First-principles data

## a-In–Ga–Zn–O with cation ratio In:Ga:Zn = 2:1:2, H atom (neighbours Zn at 1.61 Å (which has 2 O), In at 1.83 Å (4 O); nearest O at 2.48 and 2.81 Å) at an O vacancy holding one H (charge 0; as H on metal; the missing O was bonded to 2 In and 1 Zn; nearest metals Zn at 1.8 Å, In at 2.1 Å, In at 2.4 Å, Zn at 2.9 Å and Ga at 3.6 Å)
HSE06 on r2SCAN geometries results
remark: a learned potential made the glass; this form is never the stable one in HSE06
s contribution to the local spin moment in the PAW sphere: 0.016 electrons

## amorphous Ga-Zn-O with Ga:Zn = 1:2, O atom (neighbours Ga at 1.85 Å (which has 4 O), Zn at 1.95 Å (4 O), Zn at 1.97 Å (4 O); 4.94 Å from the defect) at an O vacancy holding one H (charge 0; as H on metal; the missing O was bonded to 4 Zn; nearest metals Zn at 1.7 Å, Zn at 2.0 Å, Zn at 2.3 Å, Zn at 2.7 Å and Zn at 3.2 Å)
LAK on r2SCAN geometries results
remark: a learned potential made the glass; it may ionize in a larger cell; this form is never the stable one in HSE06
s contribution to the local spin moment in the PAW sphere: 0.008 electrons
on-site p spin magnetisation within the PAW radius: 0.050 electrons

## amorphous In-Ga oxide (In:Ga = 1:5), Ga atom (neighbours O at 1.82, 1.84, 1.85 and 1.85 Å; nearest metal Ga at 3.01 Å; 4.63 Å from the defect) at an O vacancy (charge +1; the missing O was bonded to 1 In and 2 Ga; nearest metals Ga at 1.9 Å, In at 2.2 Å, Ga at 2.4 Å, Ga at 3.4 Å and Ga at 3.7 Å)
LAK on r2SCAN geometries results
remark: a learned potential made the glass; this form is never the stable one in HSE06
s contribution to the local spin moment in the PAW sphere: 0.003 electrons
on-site p spin magnetisation within the PAW radius: 0.002 electrons
d spin density integrated over the atom's PAW sphere: 0.001 electrons

## a-In–Ga–Zn–O with cation ratio In:Ga:Zn = 1:3:6, Zn atom (neighbours O at 1.89, 1.95, 1.97 and 1.99 Å; nearest metal In at 2.88 Å; 6.0 Å from the defect) at an O vacancy holding one H (charge 0; as H on metal; the missing O was bonded to 1 Ga and 3 Zn; nearest metals Zn at 1.5 Å, Ga at 2.1 Å, Zn at 2.6 Å, Zn at 3.1 Å and Ga at 3.2 Å)
LAK on r2SCAN geometries results
remark: a learned potential made the glass; this form is never the stable one in HSE06
s contribution to the local spin moment in the PAW sphere: 0.002 electrons
on-site p spin magnetisation within the PAW radius: 0.003 electrons
d spin density integrated over the atom's PAW sphere: 0.002 electrons

## a-In–Ga–Zn–O with cation ratio In:Ga:Zn = 1:3:2, O atom (neighbours Ga at 1.79 Å (which has 4 O), Zn at 1.88 Å (4 O), Zn at 1.97 Å (4 O); 2.54 Å from the defect) at interstitial H (charge 0; as H on metal; nearest metals Zn at 1.8 Å, Ga at 2.4 Å, Ga at 2.6 Å, Ga at 3.1 Å and Ga at 3.3 Å)
LAK on r2SCAN geometries results
remark: a learned potential made the glass; this form is never the stable one in HSE06
s contribution to the local spin moment in the PAW sphere: 0.004 electrons
on-site p spin magnetisation within the PAW radius: 0.103 electrons

## amorphous InGaZnO4 of low density (5.24 g/cm³), O atom (neighbours Ga at 1.84 Å (which has 3 O), Ga at 1.88 Å (4 O), Zn at 2.06 Å (4 O); 2.85 Å from the defect) at an O vacancy (charge +1; the missing O was bonded to 1 Ga and 2 Zn; nearest metals Ga at 1.8 Å, Zn at 2.0 Å, Zn at 2.2 Å, Zn at 3.0 Å and Ga at 3.6 Å)
HSE06 on r2SCAN geometries results
remark: a learned potential made the glass; this form is never the stable one in HSE06
s contribution to the local spin moment in the PAW sphere: 0.007 electrons
on-site p spin magnetisation within the PAW radius: 0.030 electrons

## amorphous Ga-Zn-O with Ga:Zn = 5:1, O atom (neighbours Ga at 1.81 Å (which has 3 O), Ga at 2.01 Å (5 O), Ga at 2.11 Å (5 O); 3.0 Å from the defect) at an O vacancy holding one H (charge 0; as H on metal; the missing O was bonded to 3 Ga; nearest metals Ga at 1.3 Å, Ga at 1.7 Å, Ga at 2.8 Å, Ga at 3.3 Å and Ga at 3.5 Å)
DFT-r2SCAN results
remark: a learned potential made the glass; this form is never the stable one in HSE06
s contribution to the local spin moment in the PAW sphere: 0.004 electrons
on-site p spin magnetisation within the PAW radius: 0.051 electrons

## amorphous Ga-Zn-O with Ga:Zn = 1:1, H atom (neighbours Zn at 1.72 Å (which has 5 O), Zn at 1.81 Å (4 O); nearest O at 2.49 and 2.53 Å) with the most spin in its sphere at interstitial H (charge 0; as H on metal; nearest metals Zn at 1.7 Å, Zn at 1.8 Å, Ga at 3.2 Å, Ga at 3.3 Å and Ga at 3.3 Å)
LAK on r2SCAN geometries results
remark: a learned potential made the glass; the structure isn't a minimum in HSE06; this form is never the stable one in HSE06
s contribution to the local spin moment in the PAW sphere: 0.185 electrons

## amorphous Ga2O3, O atom (neighbours Ga at 1.84 Å (which has 4 O), Ga at 1.86 Å (3 O), Ga at 2.13 Å (5 O); 3.26 Å from the defect) at an O vacancy (charge +1; the missing O was bonded to 2 Ga; nearest metals Ga at 1.8 Å, Ga at 1.9 Å, Ga at 2.6 Å, Ga at 3.6 Å and Ga at 3.6 Å)
HSE06 on r2SCAN geometries results
remark: a learned potential made the glass; the structure isn't a minimum in HSE06; this form is never the stable one in HSE06
s contribution to the local spin moment in the PAW sphere: 0.002 electrons
on-site p spin magnetisation within the PAW radius: 0.034 electrons

## amorphous In-Ga-Zn oxide (In:Ga:Zn = 1:2:1), In atom (neighbours O at 2.05, 2.09, 2.13, 2.19, 2.23 and 2.59 Å; nearest metal Ga at 2.79 Å; 4.06 Å from the defect) at interstitial H (charge 0; as H on metal; nearest metals Zn at 1.7 Å, Ga at 2.3 Å, Ga at 2.6 Å, Ga at 2.9 Å and Ga at 3.0 Å)
HSE06 on r2SCAN geometries results
remark: a learned potential made the glass; this form is never the stable one in HSE06
s contribution to the local spin moment in the PAW sphere: -0.001 electrons
on-site p spin magnetisation within the PAW radius: 0.001 electrons
d spin density integrated over the atom's PAW sphere: 0.001 electrons

## a-In2O3, In atom (neighbours O at 2.05, 2.13, 2.13, 2.28 and 2.28 Å; nearest metal In at 3.21 Å; 5.41 Å from the defect) at an O vacancy (charge +1; the missing O was bonded to 3 In; nearest metals In at 1.9 Å, In at 2.0 Å, In at 2.9 Å, In at 3.6 Å and In at 3.7 Å)
HSE06 on r2SCAN geometries results
remark: a learned potential made the glass; it may ionize in a larger cell; this form is never the stable one in HSE06
s contribution to the local spin moment in the PAW sphere: 0.003 electrons
on-site p spin magnetisation within the PAW radius: 0.001 electrons
d spin density integrated over the atom's PAW sphere: 0.000 electrons

## amorphous Ga-Zn-O with Ga:Zn = 1:5, O atom (neighbours Zn at 1.86 Å (which has 3 O), Zn at 1.91 Å (4 O), Zn at 1.97 Å (4 O); 2.17 Å from the defect) at an O vacancy holding one H (charge 0; as H on metal; the missing O was bonded to 1 Ga and 3 Zn; nearest metals Ga at 1.7 Å, Zn at 2.2 Å, Zn at 2.3 Å, Zn at 2.7 Å and Zn at 3.3 Å)
LAK on r2SCAN geometries results
remark: a learned potential made the glass; it may ionize in a larger cell; this form is never the stable one in HSE06
s contribution to the local spin moment in the PAW sphere: 0.005 electrons
on-site p spin magnetisation within the PAW radius: 0.101 electrons

## a-In–Ga–Zn–O with cation ratio In:Ga:Zn = 2:1:1, In atom (neighbours O at 2.01, 2.07, 2.07 and 2.25 Å; nearest metal Zn at 3.16 Å; 2.31 Å from the defect) at an O vacancy (charge +1; the missing O was bonded to 1 In, 1 Ga and 1 Zn; nearest metals Ga at 1.6 Å, In at 2.3 Å, Zn at 2.6 Å, Ga at 3.4 Å and Zn at 3.5 Å)
HSE06 on r2SCAN geometries results
remark: a learned potential made the glass; this form is never the stable one in HSE06
s contribution to the local spin moment in the PAW sphere: 0.010 electrons
on-site p spin magnetisation within the PAW radius: 0.019 electrons
d spin density integrated over the atom's PAW sphere: 0.011 electrons

## a-In–Ga–Zn–O with cation ratio In:Ga:Zn = 5:1:6, O atom (neighbours Zn at 1.91 Å (which has 3 O), Zn at 1.99 Å (4 O), Zn at 2.14 Å (4 O), In at 2.32 Å (6 O); 2.78 Å from the defect) at an O vacancy (charge +1; the missing O was bonded to 1 In and 2 Zn; nearest metals Zn at 1.9 Å, Zn at 1.9 Å, In at 2.3 Å, Zn at 2.8 Å and Zn at 3.1 Å)
DFT-r2SCAN results
remark: a learned potential made the glass; it may ionize in a larger cell; this form is never the stable one in HSE06
s contribution to the local spin moment in the PAW sphere: 0.005 electrons
on-site p spin magnetisation within the PAW radius: 0.045 electrons

## amorphous In-Ga-O with In:Ga = 1:1, In atom (neighbours O at 2.08, 2.10, 2.13 and 2.33 Å; nearest metal Ga at 3.05 Å; 1.89 Å from the defect) with the most spin in its sphere at an O vacancy (charge +1; the missing O was bonded to 1 In and 2 Ga; nearest metals Ga at 1.7 Å, In at 1.9 Å, Ga at 2.6 Å, Ga at 3.3 Å and In at 3.4 Å)
HSE06 on r2SCAN geometries results
remark: a learned potential made the glass; this form is never the stable one in HSE06
s contribution to the local spin moment in the PAW sphere: 0.079 electrons
on-site p spin magnetisation within the PAW radius: 0.084 electrons
d spin density integrated over the atom's PAW sphere: 0.010 electrons

## amorphous In-Zn-O with In:Zn = 1:2, Zn atom (neighbours O at 2.00, 2.01, 2.03, 2.31, 2.33 and 2.45 Å; nearest metal Zn at 2.81 Å; 4.63 Å from the defect) at an O vacancy (charge +1; the missing O was bonded to 2 In and 1 Zn; nearest metals Zn at 1.7 Å, In at 1.8 Å, In at 2.3 Å, In at 3.3 Å and Zn at 3.6 Å)
LAK on r2SCAN geometries results
remark: a learned potential made the glass; this form is never the stable one in HSE06
s contribution to the local spin moment in the PAW sphere: 0.001 electrons
on-site p spin magnetisation within the PAW radius: 0.001 electrons
d spin density integrated over the atom's PAW sphere: 0.002 electrons

## amorphous In-Ga oxide (In:Ga = 1:2), Ga atom (neighbours O at 1.77, 1.87, 1.90 and 1.97 Å; nearest metal Ga at 2.65 Å; 4.18 Å from the defect) at an O vacancy (charge +1; the missing O was bonded to 2 In and 2 Ga; nearest metals Ga at 1.8 Å, In at 2.1 Å, In at 2.2 Å, Ga at 2.5 Å and Ga at 3.8 Å)
LAK on r2SCAN geometries results
remark: a learned potential made the glass; this form is never the stable one in HSE06
s contribution to the local spin moment in the PAW sphere: 0.003 electrons
on-site p spin magnetisation within the PAW radius: 0.003 electrons
d spin density integrated over the atom's PAW sphere: 0.001 electrons

## amorphous In-Ga-O with In:Ga = 2:1, Ga atom (neighbours O at 1.82, 1.86 and 1.96 Å; nearest metal In at 2.84 Å; 2.68 Å from the defect) with the most spin in its sphere at an O vacancy holding one H (charge 0; as H on metal; the missing O was bonded to 2 In and 1 Ga; nearest metals In at 1.9 Å, In at 2.0 Å, Ga at 2.7 Å, In at 3.4 Å and In at 3.6 Å)
LAK on r2SCAN geometries results
remark: a learned potential made the glass; it may ionize in a larger cell; this form is never the stable one in HSE06
s contribution to the local spin moment in the PAW sphere: 0.120 electrons
on-site p spin magnetisation within the PAW radius: 0.125 electrons
d spin density integrated over the atom's PAW sphere: 0.007 electrons

## amorphous In-Ga-Zn oxide (In:Ga:Zn = 1:1:2), O atom (neighbours Ga at 1.85 Å (which has 3 O), Zn at 2.02 Å (4 O), In at 2.14 Å (5 O); 2.65 Å from the defect) at an O vacancy (charge +1; the missing O was bonded to 2 Ga and 1 Zn; nearest metals Ga at 1.7 Å, Ga at 2.2 Å, Ga at 3.1 Å, Zn at 3.3 Å and Zn at 3.4 Å)
HSE06 on r2SCAN geometries results
remark: a learned potential made the glass; this form is never the stable one in HSE06
s contribution to the local spin moment in the PAW sphere: 0.006 electrons
on-site p spin magnetisation within the PAW radius: 0.032 electrons

## a-In–Ga–Zn–O with cation ratio In:Ga:Zn = 3:1:2, Ga atom (neighbours O at 1.80, 1.87 and 1.88 Å; H at 1.67 Å; nearest metal Zn at 3.04 Å; 1.67 Å from the defect) at an O vacancy holding one H (charge 0; as H on metal; the missing O was bonded to 3 In and 1 Ga; nearest metals In at 2.0 Å, Ga at 2.1 Å, In at 2.2 Å, In at 2.3 Å and Zn at 3.2 Å)
HSE06 on r2SCAN geometries results
remark: a learned potential made the glass; it may ionize in a larger cell; this form is never the stable one in HSE06
s contribution to the local spin moment in the PAW sphere: 0.011 electrons
on-site p spin magnetisation within the PAW radius: 0.023 electrons
d spin density integrated over the atom's PAW sphere: 0.006 electrons

## a-In–Ga–Zn–O with cation ratio In:Ga:Zn = 1:4:1, O atom (neighbours Ga at 1.87 Å (which has 3 O), Zn at 2.14 Å (5 O), In at 2.21 Å (5 O), In at 2.32 Å (5 O); 2.86 Å from the defect) at an O vacancy (charge +1; the missing O was bonded to 2 Ga and 1 Zn; nearest metals Ga at 1.8 Å, Ga at 1.9 Å, Zn at 2.2 Å, Zn at 3.6 Å and Zn at 3.7 Å)
DFT-r2SCAN results
remark: a learned potential made the glass; this form is never the stable one in HSE06
s contribution to the local spin moment in the PAW sphere: 0.004 electrons
on-site p spin magnetisation within the PAW radius: 0.053 electrons

## a-In–Ga–Zn–O with cation ratio In:Ga:Zn = 1:1:4, In atom (neighbours O at 2.11, 2.12, 2.13, 2.25 and 2.25 Å; nearest metal Ga at 3.25 Å; 4.98 Å from the defect) at an O vacancy (charge +1; the missing O was bonded to 4 Zn; nearest metals Zn at 1.9 Å, Zn at 1.9 Å, Zn at 2.7 Å, Zn at 2.7 Å and Zn at 3.4 Å)
HSE06 on r2SCAN geometries results
remark: a learned potential made the glass; it may ionize in a larger cell; this form is never the stable one in HSE06
s contribution to the local spin moment in the PAW sphere: 0.003 electrons
on-site p spin magnetisation within the PAW radius: 0.002 electrons
d spin density integrated over the atom's PAW sphere: 0.000 electrons

## amorphous In-Zn-O with In:Zn = 1:1, In atom (neighbours O at 2.03, 2.07, 2.10, 2.22 and 2.35 Å; H at 2.42 Å; nearest metal Zn at 3.18 Å; 2.42 Å from the defect) at interstitial H (charge 0; as H on metal; nearest metals Zn at 1.6 Å, Zn at 1.9 Å, In at 2.4 Å, Zn at 3.1 Å and Zn at 3.2 Å)
HSE06 on r2SCAN geometries results
remark: a learned potential made the glass; the structure isn't a minimum in HSE06; this form is never the stable one in HSE06
s contribution to the local spin moment in the PAW sphere: -0.004 electrons
on-site p spin magnetisation within the PAW radius: -0.004 electrons
d spin density integrated over the atom's PAW sphere: 0.002 electrons